DFT results

According to HSE06 ΔSCF on r²SCAN+rVV10 geometries, a surface Ga atom (bonded to 3 O, and to Cl of the adsorbate; 1.2 Å below the adsorbate-free surface's top heavy atom) beside intact adsorbed TaCl5 on bare, unpassivated amorphous InGaZnO4 (adsorbate coverage of 0.86 per nm²) (remark: its lab check passed, but had no case like this; one small patch, and a learned potential made the glass; partly dissociated, with a bond stretched by over 18%; its calibration, in a metal, may not carry over; a bond of the surface opens) has a core-level Ga 2p3/2 binding energy (from the vacuum level of the adsorbate-free surface, calibrated to one measured line) of 1124.12 eV.